Relaxed structures from a DFT study of Ca on Al's site next to Cl on O's site in Al2O3 (R-3c)

They can include metastable forms and reference structures, such as a clean host or a free molecule. Learned potentials proposed many of the starting structures, and made any amorphous part.

A periodic cell (Al75CaClO113, charge +2, net moment 2 μB), relaxed in HSE06:
190
Lattice="4.7529 10.9763 -4.3267 7.1293 -9.6043 -4.3267 -11.8822 -1.372 -4.3267" pbc="T T T"
O -0.736 -1.503 -11.866
O 1.645 0.113 -11.907
O -0.901 1.374 -11.916
Al -0.001 -0.005 -11.051
Al 0.018 -2.735 -10.55
Al -2.363 1.382 -10.585
Al 2.387 1.369 -10.566
O -3.999 -1.261 -9.751
O 5.479 -1.265 -9.75
O 0.736 1.26 -9.752
O 5.488 1.256 -9.753
O -1.641 2.873 -9.761
O 3.113 2.854 -9.751
O 0.928 4.116 -9.765
O -1.664 5.397 -9.755
O -1.64 -5.379 -9.739
O -3.813 -4.124 -9.745
O 0.915 -4.116 -9.718
O -1.635 -2.858 -9.712
O 3.091 -2.848 -9.736
O 0.734 -1.248 -9.722
O -1.444 0.013 -9.735
O 3.303 0 -9.744
O -4.003 1.283 -9.748
O -3.828 4.121 -9.739
Al 0.015 2.745 -8.968
Al -4.762 -5.468 -8.888
Al 0.017 -5.486 -8.878
Al -2.356 -1.359 -8.894
Al 2.383 -1.363 -8.884
Al 7.124 -1.377 -8.9
Al 4.772 2.746 -8.918
Al -4.733 2.766 -8.891
Al -2.392 6.854 -8.891
Al -4.691 0.065 -8.483
Al -4.752 -8.203 -8.393
Al -2.375 -4.113 -8.385
Al 2.359 -4.096 -8.401
Al 0.01 0.019 -8.405
Al 4.772 -0.017 -8.438
Al 9.512 -0.012 -8.393
Al -2.395 4.143 -8.449
Al 2.391 4.114 -8.426
Al -4.793 8.204 -8.388
O -5.566 -1.388 -7.699
O -0.743 4.104 -7.653
O -0.924 -9.608 -7.585
O -3.094 -8.343 -7.591
O -0.735 -6.768 -7.607
O -5.484 -6.731 -7.567
O -3.298 -5.477 -7.569
O 1.45 -5.488 -7.57
O -5.482 -4.21 -7.577
O -0.729 -4.236 -7.568
O 4.002 -4.216 -7.566
O -3.114 -2.628 -7.57
O 1.641 -2.617 -7.559
O 6.4 -2.641 -7.588
O -0.921 -1.36 -7.563
O 3.84 -1.378 -7.595
O 8.593 -1.4 -7.564
O -3.092 -0.105 -7.58
O 1.662 -0.083 -7.564
O 6.419 -0.126 -7.587
O -5.397 1.512 -7.569
O -0.756 1.535 -7.605
O 4.093 1.489 -7.621
O 8.792 1.481 -7.569
O -3.273 2.772 -7.575
O 1.447 2.758 -7.602
O 6.234 2.75 -7.589
O -5.478 4.004 -7.56
O 4.049 4.009 -7.601
O 8.79 4.005 -7.578
O -7.867 5.566 -7.556
O -3.119 5.615 -7.58
O 1.65 5.6 -7.59
O -0.945 6.888 -7.582
O -3.121 8.139 -7.599
O -7.3 -0.208 -7.519
O -5.688 6.841 -7.543
Al 2.526 1.393 -6.781
Al 7.142 1.369 -6.769
Al 0.006 5.568 -6.769
Al -7.133 -6.854 -6.747
Al -2.373 -6.856 -6.736
Al 2.375 -6.856 -6.723
Al -4.717 -2.798 -6.68
Al -0.005 -2.747 -6.724
Al 4.749 -2.739 -6.74
Al 9.538 -2.705 -6.674
Al -6.976 1.421 -6.679
Al -2.386 1.372 -6.732
Al -4.759 5.488 -6.718
Al 4.764 5.475 -6.734
Al -2.372 9.602 -6.734
Al -0.161 2.957 -6.421
Al -4.762 -5.5 -6.253
Al -2.386 -1.382 -6.255
Al 7.149 -1.382 -6.269
Al 4.804 2.77 -6.276
Al -2.404 6.867 -6.253
Al 2.385 6.859 -6.256
Al 2.378 -9.596 -6.238
Al 0.003 -5.495 -6.247
Al 4.718 -5.459 -6.243
Al 2.372 -1.363 -6.237
Al -9.469 2.748 -6.167
Al -4.701 2.771 -6.247
Al 7.118 6.834 -6.248
Al -7.142 -1.416 -6.125
O -8.821 -1.444 -5.471
O 3.174 0.091 -5.473
O -8.586 1.287 -5.518
O 5.72 1.379 -5.457
O 3.155 2.681 -5.489
O 0.699 4.273 -5.477
O 3.115 -8.119 -5.405
O 0.927 -6.865 -5.425
O 5.661 -6.838 -5.393
O -1.648 -5.609 -5.423
O 3.097 -5.598 -5.405
O 7.858 -5.577 -5.366
O -8.791 -4.004 -5.408
O -4.036 -4.02 -5.402
O 0.725 -4.03 -5.402
O 5.475 -3.999 -5.406
O -6.198 -2.751 -5.415
O -1.473 -2.77 -5.418
O 3.296 -2.738 -5.399
O -4.035 -1.498 -5.413
O 0.699 -1.533 -5.387
O 5.51 -1.508 -5.431
O -1.689 0.082 -5.376
O -3.825 1.375 -5.401
O -6.377 2.628 -5.397
O -1.689 2.671 -5.435
O -4.036 4.247 -5.402
O 5.501 4.23 -5.402
O -1.481 5.494 -5.426
O 3.307 5.493 -5.418
O 5.477 6.732 -5.396
O 0.722 6.755 -5.42
O 3.082 8.318 -5.373
O 0.914 9.601 -5.395
O -6.365 0.099 -5.339
Cl 0.807 1.401 -5.331
Al 4.791 -0.032 -4.69
Al 2.392 4.118 -4.703
Al 4.751 -8.235 -4.561
Al -2.387 -4.135 -4.572
Al 2.38 -4.124 -4.564
Al -2.415 4.13 -4.557
Al -9.518 -0.004 -4.528
Al -4.722 -0.006 -4.54
Al 4.73 8.193 -4.537
Al -0.177 -0.266 -4.394
Al 2.389 -6.86 -4.09
Al -0.008 -2.843 -4.079
Al -4.752 -2.737 -4.065
Al 4.739 -2.741 -4.084
Al -2.396 1.381 -4.074
Al -0.072 5.486 -4.143
Al 4.76 5.464 -4.08
Al -7.089 1.35 -4.049
Ca 2.536 1.376 -3.524
O -0.972 4.136 -3.251
O 1.618 5.371 -3.332
O 1.656 -5.397 -3.24
O -0.935 -4.157 -3.243
O 3.828 -4.114 -3.247
O -3.128 -2.881 -3.234
O 1.633 -2.919 -3.232
O -0.839 -1.41 -3.198
O -5.476 -1.266 -3.239
O 4.023 -1.235 -3.238
O 1.261 -0.254 -3.167
O -3.304 -0.01 -3.231
O -0.781 1.228 -3.187
O -5.462 1.263 -3.226
O -3.116 2.864 -3.242
O 1.478 3.25 -3.225
O 3.837 4.057 -3.245
Al 2.342 -1.462 -2.389
Al -2.436 -1.406 -2.366
Al -0.118 2.78 -2.356
Al -0.016 -0.048 -1.837
O -1.656 -0.131 -1.051
O 0.76 1.507 -1.147
O 0.901 -1.413 -1.003

A periodic cell (Al75CaClO113, charge +1, net moment 1 μB), relaxed in HSE06:
190
Lattice="4.7529 10.9763 -4.3267 7.1293 -9.6043 -4.3267 -11.8822 -1.372 -4.3267" pbc="T T T"
O -0.735 -1.494 -11.894
O 1.643 0.116 -11.913
O -0.904 1.376 -11.92
Al -0.004 -0.003 -11.066
Al 0.017 -2.745 -10.583
Al -2.365 1.376 -10.58
Al 2.374 1.38 -10.573
O 0.913 -4.138 -9.75
O 3.086 -2.859 -9.755
O 0.727 -1.257 -9.761
O -1.649 2.864 -9.75
O 0.921 4.122 -9.755
O -1.644 -5.365 -9.739
O -3.812 -4.119 -9.739
O -1.627 -2.859 -9.728
O -3.987 -1.262 -9.744
O 5.467 -1.259 -9.733
O -1.445 0.002 -9.746
O 3.295 0.007 -9.749
O -3.995 1.273 -9.728
O 0.728 1.267 -9.749
O 5.473 1.259 -9.722
O 3.102 2.86 -9.746
O -3.831 4.117 -9.733
O -1.655 5.385 -9.732
Al 2.371 -1.359 -8.959
Al -4.762 -5.462 -8.866
Al 0.015 -5.498 -8.885
Al -2.35 -1.376 -8.89
Al 7.115 -1.359 -8.898
Al 4.745 2.745 -8.887
Al -4.743 2.754 -8.893
Al -0.01 2.756 -8.916
Al -2.377 6.861 -8.89
Al -4.753 -8.201 -8.385
Al -2.378 -4.119 -8.391
Al 2.362 -4.141 -8.442
Al -4.655 0.044 -8.404
Al -0.004 0.009 -8.42
Al 4.734 -0.001 -8.405
Al 9.511 0.003 -8.418
Al -2.38 4.127 -8.417
Al 2.384 4.14 -8.437
Al -4.772 8.22 -8.414
O -0.924 -9.606 -7.574
O -3.1 -8.346 -7.585
O -0.735 -6.771 -7.598
O -5.491 -6.739 -7.554
O -3.292 -5.483 -7.566
O 1.45 -5.506 -7.577
O -0.738 -4.262 -7.579
O -5.464 -4.231 -7.557
O 3.989 -4.219 -7.571
O 1.571 -2.694 -7.639
O -3.065 -2.641 -7.561
O 6.39 -2.625 -7.577
O -0.916 -1.375 -7.583
O 3.804 -1.423 -7.607
O 8.587 -1.38 -7.57
O -3.054 -0.102 -7.564
O 1.642 -0.128 -7.599
O 6.393 -0.116 -7.562
O -5.411 1.505 -7.558
O -0.741 1.503 -7.604
O 3.997 1.488 -7.572
O 8.787 1.484 -7.571
O 6.205 2.733 -7.558
O -3.279 2.761 -7.566
O 1.419 2.799 -7.624
O -5.478 4.001 -7.571
O -0.745 4.022 -7.588
O 4.033 4.021 -7.599
O 8.781 4 -7.57
O -7.866 5.585 -7.571
O -3.112 5.607 -7.578
O 1.651 5.609 -7.583
O -5.682 6.849 -7.567
O -0.931 6.866 -7.567
O -3.114 8.131 -7.581
O -5.468 -1.394 -7.526
O -7.511 -0.155 -7.485
Al 2.28 1.492 -6.777
Al -0.004 5.496 -6.764
Al -7.135 -6.863 -6.726
Al -2.377 -6.858 -6.734
Al 2.378 -6.866 -6.716
Al -4.683 -2.778 -6.69
Al -0.073 -2.784 -6.736
Al 4.757 -2.748 -6.728
Al 9.536 -2.685 -6.684
Al -7.026 1.388 -6.708
Al -2.36 1.385 -6.726
Al 7.141 1.369 -6.724
Al -4.756 5.485 -6.745
Al 4.752 5.491 -6.742
Al -2.373 9.606 -6.724
Al 2.262 -1.609 -6.403
Al 7.149 -1.375 -6.257
Al -0.045 2.765 -6.268
Al -2.391 6.866 -6.258
Al 2.369 6.886 -6.265
Al 2.372 -9.598 -6.227
Al -4.761 -5.494 -6.24
Al 0.006 -5.507 -6.244
Al 4.703 -5.457 -6.243
Al -7.079 -1.365 -6.152
Al -2.364 -1.354 -6.237
Al -4.718 2.749 -6.248
Al 4.755 2.74 -6.243
Al 7.124 6.843 -6.245
Al -9.466 2.759 -6.126
O 0.698 -1.529 -5.452
O -8.598 1.317 -5.472
O 0.859 1.391 -5.49
O 3.093 2.723 -5.489
O 0.698 4.262 -5.454
O 3.106 -8.122 -5.391
O 0.92 -6.873 -5.409
O 5.658 -6.833 -5.393
O -1.648 -5.601 -5.421
O 3.087 -5.61 -5.4
O -8.78 -4.011 -5.405
O -4.019 -4.016 -5.398
O 0.719 -4.022 -5.415
O 5.474 -3.999 -5.398
O -1.469 -2.758 -5.421
O 3.284 -2.791 -5.43
O -6.179 -2.743 -5.375
O -8.785 -1.47 -5.434
O -3.987 -1.49 -5.368
O 5.536 -1.505 -5.376
Cl 3.171 0.01 -5.357
O -1.637 0.125 -5.406
O -3.814 1.376 -5.398
O 5.738 1.374 -5.385
O -6.393 2.624 -5.408
O -1.663 2.654 -5.405
O -4.032 4.23 -5.409
O 5.481 4.225 -5.399
O -1.488 5.494 -5.416
O 3.306 5.528 -5.428
O 5.481 6.741 -5.404
O 0.711 6.763 -5.42
O 3.095 8.347 -5.401
O 0.92 9.611 -5.395
O 7.851 -5.563 -5.337
O -6.352 0.118 -5.324
Al 2.383 4.177 -4.692
Al 4.754 -8.234 -4.562
Al -2.373 -4.117 -4.567
Al 2.359 -4.141 -4.553
Al 0.029 0.001 -4.606
Al -2.404 4.119 -4.559
Al 4.742 8.219 -4.566
Al -9.513 -0.015 -4.542
Al -4.706 0.002 -4.532
Al 5.084 -0.026 -4.383
Al 2.374 -6.878 -4.075
Al 4.756 -2.764 -4.07
Al -4.751 -2.738 -4.062
Al -0.009 -2.737 -4.083
Al -7.092 1.349 -4.057
Al -2.354 1.38 -4.083
Al -0.085 5.507 -4.147
Al 4.76 5.475 -4.085
Ca 2.343 1.55 -3.562
O 1.61 5.47 -3.36
O -0.923 -4.112 -3.253
O -0.803 -1.282 -3.267
O -0.687 1.305 -3.255
O 1.65 -5.397 -3.239
O 3.829 -4.127 -3.242
O -3.114 -2.861 -3.232
O 1.65 -2.897 -3.246
O -5.467 -1.26 -3.215
O 4.104 -1.283 -3.189
O 1.328 -0.239 -3.226
O -3.289 0.019 -3.229
O -5.466 1.262 -3.213
O -3.107 2.857 -3.234
O 1.445 3.395 -3.193
O 3.813 4.095 -3.24
O -0.987 4.169 -3.236
Al -2.396 -1.37 -2.404
Al 2.39 -1.43 -2.395
Al -0.121 2.825 -2.344
Al -0.01 -0.049 -1.946
O 0.775 1.516 -1.181
O -1.643 -0.103 -1.084
O 0.913 -1.394 -1.043

A periodic cell (Al75CaClO113), relaxed in HSE06:
190
Lattice="4.7529 10.9763 -4.3267 7.1293 -9.6043 -4.3267 -11.8822 -1.372 -4.3267" pbc="T T T"
O -0.732 -1.486 -11.896
O 1.647 0.118 -11.91
O -0.909 1.377 -11.915
Al -0.002 -0.002 -11.067
Al 0.013 -2.751 -10.586
Al -2.364 1.376 -10.581
Al 2.372 1.38 -10.583
O 0.918 -4.14 -9.751
O 3.09 -2.861 -9.756
O 0.727 -1.26 -9.761
O 3.295 0.007 -9.752
O 0.918 4.119 -9.752
O -1.644 -5.372 -9.737
O -3.821 -4.103 -9.721
O -1.631 -2.858 -9.74
O -3.988 -1.253 -9.74
O 5.468 -1.255 -9.732
O -1.445 0.001 -9.744
O -3.993 1.277 -9.725
O 0.728 1.265 -9.747
O 5.471 1.261 -9.726
O -1.648 2.864 -9.746
O 3.1 2.858 -9.747
O -3.828 4.116 -9.731
O -1.653 5.382 -9.73
Al 2.372 -1.362 -8.961
Al -4.758 -5.466 -8.874
Al -0.004 -5.502 -8.899
Al -2.349 -1.382 -8.893
Al 7.12 -1.361 -8.892
Al 4.742 2.744 -8.886
Al -4.745 2.756 -8.888
Al -0.009 2.755 -8.907
Al -2.375 6.859 -8.885
Al -4.753 -8.208 -8.412
Al 2.365 -4.152 -8.444
Al -2.377 -4.13 -8.423
Al -4.653 0.048 -8.399
Al -0.002 0.007 -8.42
Al 4.734 -0.002 -8.407
Al 9.509 0.01 -8.415
Al -2.374 4.126 -8.412
Al 2.38 4.14 -8.434
Al -4.771 8.228 -8.412
O -0.925 -9.604 -7.579
O -3.103 -8.344 -7.586
O -0.732 -6.771 -7.588
O -5.492 -6.746 -7.557
O -3.296 -5.485 -7.566
O 1.45 -5.509 -7.578
O -0.739 -4.264 -7.582
O -5.469 -4.237 -7.552
O 3.993 -4.223 -7.57
O 1.57 -2.703 -7.64
O -3.057 -2.646 -7.562
O 6.4 -2.619 -7.567
O -0.913 -1.378 -7.584
O 3.806 -1.434 -7.616
O 8.579 -1.338 -7.565
O -3.051 -0.102 -7.563
O 1.646 -0.135 -7.602
O 6.383 -0.109 -7.56
O -5.41 1.508 -7.553
O -0.74 1.501 -7.604
O 3.997 1.488 -7.577
O 8.784 1.492 -7.57
O 6.204 2.733 -7.559
O -3.275 2.76 -7.562
O 1.419 2.798 -7.62
O -5.478 4.003 -7.574
O -0.742 4.022 -7.575
O 4.033 4.017 -7.603
O 8.781 4.003 -7.57
O -7.842 5.601 -7.574
O -3.108 5.606 -7.576
O 1.646 5.605 -7.578
O -5.671 6.854 -7.566
O -0.931 6.864 -7.565
O -3.112 8.132 -7.583
O -5.452 -1.405 -7.528
O -7.468 -0.158 -7.483
Al 2.283 1.497 -6.765
Al -7.132 -6.865 -6.725
Al -2.38 -6.859 -6.74
Al 2.381 -6.865 -6.72
Al -4.674 -2.788 -6.692
Al -0.077 -2.791 -6.737
Al 4.764 -2.756 -6.732
Al 9.522 -2.694 -6.738
Al -7.045 1.402 -6.701
Al -2.354 1.384 -6.722
Al 7.139 1.371 -6.722
Al -4.755 5.485 -6.745
Al -0.006 5.5 -6.729
Al 4.746 5.482 -6.735
Al -2.374 9.607 -6.726
Al 2.258 -1.619 -6.407
Al 0.003 -5.512 -6.252
Al 7.155 -1.372 -6.254
Al -9.552 2.812 -6.259
Al -0.033 2.768 -6.25
Al 2.369 -9.598 -6.229
Al -4.759 -5.499 -6.245
Al 4.724 -5.472 -6.246
Al -2.364 -1.361 -6.24
Al -4.716 2.748 -6.245
Al 4.746 2.742 -6.237
Al 7.123 6.837 -6.246
Al -2.382 6.862 -6.248
Al 2.37 6.867 -6.246
Al -7.071 -1.363 -6.148
O 0.696 -1.538 -5.453
O -8.604 1.347 -5.484
O 0.858 1.368 -5.503
O 3.094 2.716 -5.488
O 3.106 -8.124 -5.391
O 0.921 -6.873 -5.408
O 5.663 -6.849 -5.406
O -1.65 -5.603 -5.419
O 3.094 -5.613 -5.402
O -8.777 -4.014 -5.406
O -4.02 -4.02 -5.397
O 0.718 -4.029 -5.416
O 5.472 -4.001 -5.397
O -1.47 -2.765 -5.42
O 3.283 -2.797 -5.432
O -6.179 -2.746 -5.374
O -8.786 -1.465 -5.443
O -3.986 -1.494 -5.367
O 5.538 -1.508 -5.373
Cl 3.197 -0.007 -5.387
O -1.639 0.117 -5.409
O -3.812 1.374 -5.396
O 5.742 1.376 -5.385
O -6.384 2.627 -5.405
O -1.656 2.65 -5.4
O -4.019 4.229 -5.409
O 5.488 4.223 -5.404
O 0.703 4.268 -5.435
O -1.47 5.505 -5.403
O 3.302 5.505 -5.417
O 5.481 6.738 -5.408
O 0.713 6.772 -5.419
O 3.093 8.341 -5.396
O 0.915 9.613 -5.399
O 7.832 -5.567 -5.35
O -6.352 0.117 -5.317
Al 4.756 -8.232 -4.565
Al -2.376 -4.122 -4.558
Al 2.36 -4.148 -4.556
Al -9.513 0.009 -4.562
Al 0.023 -0.003 -4.602
Al -2.376 4.133 -4.556
Al 2.354 4.149 -4.601
Al 4.744 8.215 -4.562
Al -4.708 0.001 -4.531
Al 5.097 -0.029 -4.38
Al 2.374 -6.881 -4.077
Al 4.758 -2.767 -4.072
Al -4.75 -2.743 -4.06
Al -0.012 -2.745 -4.081
Al -7.103 1.356 -4.068
Al -2.356 1.376 -4.079
Al 0.008 5.508 -4.08
Al 4.748 5.474 -4.09
Ca 2.389 1.473 -3.565
O -0.813 -1.301 -3.264
O -0.705 1.271 -3.253
O 3.828 4.09 -3.255
O 1.667 5.516 -3.272
O 1.65 -5.402 -3.239
O -0.924 -4.121 -3.249
O 3.83 -4.129 -3.242
O -3.116 -2.869 -3.232
O 1.65 -2.907 -3.247
O -5.469 -1.263 -3.216
O 4.102 -1.283 -3.191
O 1.312 -0.271 -3.226
O -3.294 0.013 -3.229
O -5.469 1.263 -3.215
O -3.105 2.855 -3.236
O 1.443 3.218 -3.217
O -0.977 4.168 -3.232
Al -2.402 -1.381 -2.401
Al 2.387 -1.441 -2.392
Al -0.075 2.8 -2.384
Al -0.016 -0.056 -1.941
O -1.65 -0.112 -1.08
O 0.755 1.486 -1.148
O 0.915 -1.402 -1.041

A periodic cell (Al75CaClO113, charge +2, net moment 2 μB), relaxed in DD-r2SCAN (32.2% exact exchange):
190
Lattice="4.7188 10.8976 -4.2966 7.0782 -9.5354 -4.2966 -11.797 -1.3622 -4.2966" pbc="T T T"
O -0.733 -1.491 -11.785
O 1.63 0.114 -11.825
O -0.895 1.365 -11.834
Al -0.003 -0.004 -10.974
Al 0.017 -2.715 -10.479
Al -2.345 1.375 -10.516
Al 2.368 1.36 -10.494
O -1.627 -5.338 -9.672
O -3.788 -4.092 -9.679
O 0.907 -4.086 -9.653
O 3.068 -2.825 -9.671
O 5.438 -1.255 -9.684
O -3.968 -1.25 -9.687
O 0.728 -1.239 -9.656
O -1.436 0.015 -9.67
O 3.277 0.001 -9.678
O 5.447 1.249 -9.687
O -3.972 1.282 -9.686
O 0.73 1.253 -9.684
O 3.09 2.834 -9.684
O -1.63 2.854 -9.695
O -3.801 4.095 -9.673
O 0.92 4.087 -9.698
O -1.652 5.361 -9.688
O -1.624 -2.836 -9.646
Al 0.014 2.727 -8.904
Al 4.736 2.728 -8.856
Al -4.729 -5.427 -8.826
Al 0.017 -5.447 -8.818
Al 2.364 -1.352 -8.822
Al 7.072 -1.367 -8.839
Al -2.338 -1.349 -8.834
Al -4.7 2.752 -8.831
Al -2.376 6.808 -8.831
Al 4.736 -0.015 -8.381
Al -4.649 0.079 -8.437
Al -2.378 4.115 -8.392
Al 2.373 4.086 -8.369
Al -4.721 -8.142 -8.337
Al -2.357 -4.082 -8.33
Al 2.341 -4.066 -8.345
Al 0.009 0.021 -8.348
Al 9.442 -0.011 -8.337
Al -4.762 8.147 -8.332
O -5.485 -1.399 -7.678
O -0.732 -6.719 -7.556
O -0.751 1.526 -7.553
O 4.062 1.479 -7.568
O -0.739 4.076 -7.601
O -0.919 -9.538 -7.535
O -3.075 -8.281 -7.538
O -5.447 -6.682 -7.515
O -3.274 -5.437 -7.518
O 1.439 -5.448 -7.52
O -5.442 -4.179 -7.524
O -0.724 -4.205 -7.517
O 3.971 -4.182 -7.515
O -3.091 -2.61 -7.518
O 1.628 -2.598 -7.508
O 6.353 -2.622 -7.536
O 3.812 -1.366 -7.543
O 8.531 -1.389 -7.514
O -0.914 -1.349 -7.512
O -7.235 -0.223 -7.465
O -3.069 -0.1 -7.531
O 1.649 -0.081 -7.513
O 6.371 -0.123 -7.536
O -5.355 1.501 -7.52
O 8.728 1.472 -7.519
O 1.438 2.74 -7.549
O 6.19 2.732 -7.54
O -3.249 2.755 -7.524
O -5.44 3.977 -7.509
O 4.019 3.983 -7.548
O 8.726 3.979 -7.528
O -7.813 5.525 -7.505
O -3.098 5.576 -7.529
O 1.637 5.56 -7.538
O -5.648 6.793 -7.492
O -0.939 6.841 -7.532
O -3.1 8.084 -7.55
Al -7.084 -6.803 -6.701
Al -2.356 -6.806 -6.689
Al 2.356 -6.806 -6.678
Al -0.006 -2.727 -6.678
Al 4.713 -2.716 -6.692
Al -2.369 1.364 -6.685
Al 2.507 1.384 -6.731
Al 7.089 1.361 -6.727
Al 4.729 5.438 -6.687
Al -4.726 5.45 -6.672
Al 0.004 5.53 -6.721
Al -2.357 9.536 -6.687
Al -4.676 -2.788 -6.626
Al 9.468 -2.685 -6.63
Al -6.926 1.396 -6.642
Al -0.159 2.937 -6.378
Al 2.36 -9.526 -6.197
Al -4.729 -5.463 -6.212
Al 0.002 -5.455 -6.207
Al 4.682 -5.417 -6.202
Al -2.369 -1.37 -6.215
Al 2.353 -1.352 -6.195
Al 7.096 -1.37 -6.228
Al -4.671 2.751 -6.206
Al 4.771 2.751 -6.235
Al -2.388 6.82 -6.212
Al 2.366 6.811 -6.214
Al 7.066 6.786 -6.207
Al -7.109 -1.401 -6.073
Al -9.401 2.735 -6.126
O -8.531 1.276 -5.484
O 3.135 2.664 -5.451
O 3.091 -8.06 -5.37
O 0.918 -6.814 -5.39
O 5.617 -6.787 -5.356
O -1.637 -5.567 -5.387
O 3.073 -5.555 -5.369
O -8.729 -3.974 -5.372
O -4.008 -3.994 -5.363
O 0.719 -4.001 -5.366
O 5.435 -3.968 -5.369
O -6.155 -2.725 -5.384
O -1.465 -2.749 -5.382
O 3.27 -2.716 -5.362
O -4.006 -1.486 -5.377
O 0.692 -1.521 -5.351
O 5.468 -1.491 -5.392
O -8.77 -1.432 -5.431
O 3.148 0.091 -5.435
O -3.8 1.366 -5.365
O 5.681 1.373 -5.422
O -6.335 2.606 -5.365
O -1.678 2.654 -5.399
O -4.009 4.217 -5.366
O 0.693 4.245 -5.441
O 5.462 4.202 -5.367
O -1.472 5.457 -5.39
O 3.282 5.456 -5.38
O 0.716 6.708 -5.383
O 5.437 6.686 -5.359
O 0.904 9.533 -5.359
O 7.8 -5.536 -5.329
O -6.32 0.095 -5.299
O -1.677 0.082 -5.341
Cl 0.802 1.396 -5.287
O 3.058 8.259 -5.337
Al 4.75 -0.021 -4.653
Al 2.377 4.09 -4.674
Al 4.715 -8.175 -4.531
Al -2.369 -4.104 -4.539
Al 2.361 -4.092 -4.534
Al -9.455 0 -4.494
Al -4.688 -0.005 -4.508
Al -2.399 4.103 -4.526
Al 4.694 8.134 -4.506
Al -0.176 -0.263 -4.365
Al 2.371 -6.809 -4.065
Al -0.01 -2.821 -4.053
Al 4.705 -2.719 -4.057
Al -0.071 5.448 -4.115
Al 4.725 5.424 -4.053
Al -4.719 -2.715 -4.036
Al -7.04 1.342 -4.026
Al -2.381 1.372 -4.048
Ca 2.522 1.375 -3.475
O 1.602 5.319 -3.296
O 1.643 -5.358 -3.219
O -0.929 -4.126 -3.221
O 3.801 -4.083 -3.226
O -3.107 -2.858 -3.212
O 1.618 -2.898 -3.212
O -0.836 -1.399 -3.179
O -5.439 -1.256 -3.217
O 3.994 -1.229 -3.213
O -3.281 -0.008 -3.21
O -0.779 1.222 -3.164
O -5.426 1.255 -3.206
O -3.096 2.845 -3.221
O 1.461 3.238 -3.209
O 3.81 4.024 -3.226
O -0.968 4.108 -3.229
O 1.25 -0.255 -3.148
Al 2.322 -1.453 -2.375
Al -2.419 -1.394 -2.349
Al -0.124 2.762 -2.338
Al -0.019 -0.048 -1.828
O 0.753 1.498 -1.144
O 0.89 -1.403 -0.998
O -1.646 -0.129 -1.045
